Calculated properties

amorphous InGaZnO4 of low density (5.24 g/cm³), In atom (bonded to 6 O at 2.13 to 2.37 Å), defect-free, quenched sample 8
functional: r2SCAN
remark: such values missed their lab check, which had only other elements; a learned potential made the glass
indium-115 quadrupolar coupling C_Q: 138 MHz
η (EFG): 0.63